DFT results

| Compound | System | Theory | Remark | Result |
|---|---|---|---|---|
| amorphous indium gallium zinc oxide with an atomic ratio of In:Ga:Zn = 10:1:1 | O atom (of those within 4 Å) whose 1s level changes most at an O vacancy holding one H (charge -1; with two electrons trapped on metals) | HSE06 ΔSCF on r2SCAN geometries | not checked against measurements; a learned potential made the glass; without the cell's charged background, about 0.2 eV higher per unit of positive charge; most sites may ionize in a larger cell; some sites aren't minima in HSE06; some sites include a lasting rearrangement of the glass; most sites are probably less stable than at charge +1 | mean O 1s core-level binding-energy shift over 23 sites (relative to the O mean in the defect-free film) -0.16 eV; lowest O 1s core-level shift among 23 sites, relative to the mean O 1s binding energy of the defect-free film -0.80 eV; O 1s chemical shift with respect to the average O 1s binding energy in the defect-free film, highest of 23 sites 0.60 eV; O 1s core-level binding energy shift relative to the O average in the defect-free film, averaged over the 4 sites bonded to 2 In and 1 Ga -0.02 eV; O 1s core-level binding energy shift relative to the O average in the defect-free film, averaged over the 4 sites bonded to 2 In and 1 Zn -0.57 eV; O 1s core-level shift (CLS) averaged over the 4 sites with 3 In as bonded neighbours and referenced to the mean O binding energy in the defect-free film -0.25 eV |
| c-In2O3 | complex of indium-site silicon and indium-site molybdenum (Si_In–Mo_In), charge +2, spin 1, on the In site with 6 O at a mean 2.19 Å and the In site with 6 O at a mean 2.19 Å, about C1 symmetry, nucleus: O with 1 Mo at 1.92 Å and 2 In at 2.14 to 2.17 Å, 1.92 Å from the atom with the most spin | DD-PBE0 on HSE06 geometries | - | ¹⁷O Fermi contact term -0.01 MHz; anisotropic ¹⁷O hyperfine coupling constant b (A∥ = a + 2b) -4.99 MHz; eQV_zz/h at the ¹⁷O nucleus 4.82 MHz; Voronoi atomic spin population ρ 0.064 electrons |
| amorphous indium gallium zinc oxide with an atomic ratio of In:Ga:Zn = 2:1:2 | O atom (neighbours Ga at 1.81 Å (which has 4 O), Ga at 1.83 Å (4 O), Zn at 1.93 Å (4 O); 2.66 Å from the defect) at interstitial H (charge -1; as H on metal; nearest metals In at 1.8 Å, In at 2.2 Å, Ga at 2.7 Å, Zn at 2.8 Å and Ga at 2.9 Å) | LAK ΔSCF on r2SCAN geometries | not checked against measurements; a learned potential made the glass; usually not the lowest form at this charge; without the cell's charged background, about 0.2 eV higher per unit of positive charge | core-electron binding energy shift ΔCEBE of O 1s from the O mean in the defect-free film 0.29 eV |
| SiO2(101) (α-cristobalite, 4.9 single silanols/nm²) | band of the Si-O stretch of O bonded to Si and Sn (mixed with the Sn-O stretch of O bonded to Si and Sn; one mode per cell) at the reacting site before the step Sn-O-H* + HfCl4 → Sn-O-HfCl3* + HCl (earlier: SnCl4 binds at O-H and loses Cl as HCl, then H2O replaces the grafted group's Cl with OH, releasing HCl (three times)), in-plane cell area of 1.6 nm² | DFT-PBEsol | not checked against measurements | IR intensity per cell with the field normal to the surface 300 km/mol |